Simulation summary

Compound; Symmetry; Method; Remark; Energy of mixing from Ca4FeNi2C5 and Ca4FeMn2C5 in the C2/m structure [meV/atom]
Ca4FeMnNiC5; Cm, monoclinic; DFT-PBEsol; doubtful: the cell and its end members may not have kept one structure; -11.50